First-principles data

Within harmonic transition-state theory on RPBE//rev-vdW-DF2, the elementary step Ir(hfac)(CO)2* → Ir(CF3C(O)CC(CF3)O)(CO)2* + H* on CH3-precovered Ir(211) (5.5 CH3/nm²) (1.82 nm² cell, hfac: hexafluoroacetylacetonate) (remark: may be too fast, as any rise to the separated fragments isn't counted; the reactant is unbound in this method, so this means little) is found to have a log10 of the forward rate constant in s⁻¹ (200 °C) of 9.5, a log10 of the forward rate constant in s⁻¹ (300 °C) of 10.2 and a log10 of the forward rate constant in s⁻¹ (400 °C) of 10.7.